DFT results

EAM (force field) run on Au₅Pd₃ (space group I4/mmm) finished: softest optical mode frequency at q = 0 (negative if unstable) = 56.39 cm⁻¹
MACE-MPA-0 (machine-learned potential) run on MnFePtPd (space group Cmmm) finished: softest optical mode frequency at q = 0 (negative if unstable) = 73.13 cm⁻¹
GGA-PBEsol run on HgCaOS (space group P6₃mc) finished: softest optical mode frequency at q = 0 (negative if unstable) = 20.06 cm⁻¹
GGA-PBE run on BaCO₃ (space group R3m) finished: softest optical mode frequency at q = 0 (negative if unstable) = 125.6 cm⁻¹
r²SCAN run on AlInSc₄N₆ (space group C2/m), uniaxially strained by +2% along [001] finished: softest optical mode frequency at q = 0 (negative if unstable) = 132.6 cm⁻¹, average high-frequency dielectric constant = 8.150, orientationally averaged refractive index in the long-wavelength limit = 2.855
GGA-PBEsol run on hexagonal diamond Sn (space group P6₃/mmc) finished: softest optical mode frequency at q = 0 (negative if unstable) = 26.12 cm⁻¹
CHGNet 0.3.0 (machine-learned potential) run on cubic BN, uniaxially strained by +3% along [111] finished: softest optical mode frequency at q = 0 (negative if unstable) = 723.7 cm⁻¹
GGA-PBE run on ordered Sn₀.₅Ge₀.₅O₂ (space group Cmmm), under +0.75% shear between [100] and [001] finished: softest optical mode frequency at q = 0 (negative if unstable) = 30.12 cm⁻¹
LDA run on wurtzite GaSb (space group P6₃mc) finished: softest optical mode frequency at q = 0 (negative if unstable) = 37.35 cm⁻¹
PET-OMAD-S (machine-learned potential) run on ordered Cs₀.₅Rb₀.₅W₂N₆ (space group F4̄3m) finished: softest optical mode frequency at q = 0 (negative if unstable) = -223.4 cm⁻¹
GGA-PBE run on AuZr₃ (space group Pm3̄n), using the Ta₃Au cell parameters finished: softest optical mode frequency at q = 0 (negative if unstable) = 104.4 cm⁻¹
PET-OMat-S (machine-learned potential) run on Ni₂Co₅Fe₇ (space group P2/m) finished: softest optical mode frequency at q = 0 (negative if unstable) = 81.28 cm⁻¹